Computed values

According to HSE06, a Ni3CoFe(1 1 0) slab (#107) (3.5 Å thick film) (remark: doubtful: the cells may be in different spin or electronic states, so their differences needn't come from the stated change) has a workfunction of 4.35 eV.
According to HSE06, In2Hf6S (#225) has a computed minimum direct band gap of 0.267 eV.
According to r²SCAN, Ba2O (#129) has an a-axis length of 5.111 Å, a unit-cell edge length c of 9.569 Å, a volumetric mass density of 3.862 g/cm3, a nearest-neighbor distance averaged over all atoms of 2.528 Å and a minimum atomic pair distance r_min of 2.445 Å.
According to PBEsol, a Mg5CaP4(11-20) slab (#164) (8.4 Å thick film) has a computed minimum direct band gap of 1.240 eV.
At the PBEsol level, the (100) surface of NaZnAsO4 (I-4) (10.2 Å film) shows a surface energy per unit area of 0.57 J/m^2.
According to r²SCAN-L, W at the vanadium position (W_V) in CrVB2 (#38) (on 1 of 7 sublattice sites) (remark: doubtful: it includes the strain energy of another functional's geometry) has a substitutional energy of 1.14 eV.
According to PBEsol, a two-dimensional crystal of Sn3Ge3S4Se8 has a nearest-neighbor distance averaged over all atoms of 2.512 Å, a geometric thickness (center to center of the outermost atoms) of 3.202 Å, an a-axis length of 7.283 Å, a unit cell dimension b of 9.598 Å, a mean Sn–neighbor distance (6 nearest neighbors) of 2.639 Å and a mean Ge–neighbor distance (6 nearest neighbors) of 2.530 Å.
According to r²SCAN, a thin (010)-oriented layer of indium monobismuthide (InBi) (approximately 8 Å thick, indexed in the ordered unit cell, with Ga on the outermost In sites) has a workfunction of 4.24 eV.